Simulation summary

- lone Fe adatom on stepped Zn(0001) at the B step (triangular microfacet): RPBE (remark: the same calculation in r2SCAN+rVV10 missed its lab check on barriers; the adatom is metastable, as it's lower once it enters or rearranges the surface; it may sink or react before it hops) migration barrier along the step bottom, by hopping 0.300 eV
- lone Bi adatom on stepped Ir(111) at the B step (triangular microfacet): r2SCAN+rVV10 (remark: this method missed its lab check on barriers) migration barrier along the step bottom, by hopping 0.622 eV
- isolated Mg adatom at the A step of stepped Ti(0001) (square microfacet): RPBE (remark: the same calculation in r2SCAN+rVV10 missed its lab check on barriers) migration barrier along the step bottom, by hopping 0.139 eV, barrier for adatom descent by rolling over the step edge, from the upper-edge site 0.708 eV, exchange barrier for interlayer transport down the step, measured from the upper-edge site 0.880 eV